CaMg<sub>5</sub>Sb<sub>4</sub> (P-3m1), at T = 300 K by r2SCAN+rVV10 → 50% quantile of the κ<sub>L</sub>-weighted phonon frequency distribution for a 100 nm grain size 61 cm^-1, 90% quantile of the κ<sub>L</sub>-weighted phonon frequency distribution for a 100 nm grain size 158 cm^-1
Gd4B4O11F2 (C2/c), at 300 K by r2SCAN meta-GGA → 50% quantile of the κ<sub>L</sub>-weighted phonon frequency distribution for a 100 nm grain size 64 cm^-1, 90% quantile of the κ<sub>L</sub>-weighted phonon frequency distribution for a 100 nm grain size 338 cm^-1
BiMgRuO6 (P-31c), at 600 K by r2SCAN meta-GGA → 50% quantile of the κ<sub>L</sub>-weighted phonon frequency distribution for a 100 nm grain size 81 cm^-1, 90% quantile of the κ<sub>L</sub>-weighted phonon frequency distribution for a 100 nm grain size 238 cm^-1
RhSbO<sub>4</sub> (P2<sub>1</sub>/c), at T = 600 K by r2SCAN meta-GGA → 50% quantile of the κ<sub>L</sub>-weighted phonon frequency distribution for a 100 nm grain size 118 cm^-1, 90% quantile of the κ<sub>L</sub>-weighted phonon frequency distribution for a 100 nm grain size 281 cm^-1
BaSr2Ca2F10 (I4/mmm), at 300 K by r2SCAN meta-GGA → 50% quantile of the κ<sub>L</sub>-weighted phonon frequency distribution for a 100 nm grain size 82 cm^-1, 90% quantile of the κ<sub>L</sub>-weighted phonon frequency distribution for a 100 nm grain size 236 cm^-1
ordered BeSe<sub>0.5</sub>S<sub>0.5</sub> (I-42d), at T = 300 K by r2SCAN meta-GGA → 50% quantile of the κ<sub>L</sub>-weighted phonon frequency distribution for a 100 nm grain size 115 cm^-1, 90% quantile of the κ<sub>L</sub>-weighted phonon frequency distribution for a 100 nm grain size 239 cm^-1
ScSbTe3 (Pnma), at 300 K by r2SCAN+rVV10 → 50% quantile of the κ<sub>L</sub>-weighted phonon frequency distribution for a 100 nm grain size 44 cm^-1, 90% quantile of the κ<sub>L</sub>-weighted phonon frequency distribution for a 100 nm grain size 97 cm^-1
K<sub>2</sub>Mg<sub>2</sub>Si<sub>2</sub>O<sub>7</sub> (P-31m), at T = 600 K by r2SCAN meta-GGA → 50% quantile of the κ<sub>L</sub>-weighted phonon frequency distribution for a 100 nm grain size 134 cm^-1, 90% quantile of the κ<sub>L</sub>-weighted phonon frequency distribution for a 100 nm grain size 485 cm^-1